Computed values

surface obtained by adding 10.1 N atoms per nm² to bare Mo(100), recoil ejection of N from the surface, individual trajectory of nitrogen recoiling perpendicularly outward from the very top of the slab, initial kinetic energy 7.976 eV, 5 N–Mo bonds to the surface, 0 K, 0.79 nm² cell | r2SCAN molecular dynamics | peak magnitude of the restoring force acting on the N recoil: 4.49 eV/Å | outward z-displacement of N at max. force: 1.24 Å | off-normal flight angle at the point of N escape: 62 deg | in-plane kinetic energy of N on leaving the surface: 0.38 eV | kinetic energy in the slab upon escape of the nitrogen atom: 0.33 eV | maximum atomic displacement in the slab as the N atom clears the surface: 0.34 Å